tetragonal plutonium oxyfluoride(100) slab (P4/nmm), t_film = 7.8 Å by r2SCAN => electron affinity (EA) 1.80 eV
orthorhombic ordered Cd0.5Zn0.5Te(010) slab (Pmc21), t_film = 7.7 Å by HSE12s => electron affinity (EA) 3.31 eV
chalcopyrite CuGaSe2 (I-42d), (110) surface, 5.9 Å film by PBEsol => electron affinity (EA) 4.76 eV; vs lab value: CuGaSe2 (I-42d): electron affinity = 4 eV
orthorhombic GaAlAsSb(010) slab (Pmm2), t_film = 6.3 Å by HSE06 => electron affinity (EA) 4.68 eV
orthorhombic ZrSnTe4 (Cmc21), freestanding sheet, layer count 1 by r²SCAN+D3(BJ) => electron affinity (EA) 3.96 eV
monoclinic KLiZnTe2(100) slab (C2/m), t_film = 6.0 Å by r2SCAN => electron affinity (EA) 2.00 eV
monoclinic Ga3Al2N2P3(010) slab (Cm), t_film = 7.1 Å by r²SCAN+D4 => electron affinity (EA) 3.64 eV
monoclinic CsRb2LaF6(010) slab (C2/m), t_film = 14.0 Å by PBEsol => electron affinity (EA) 1.58 eV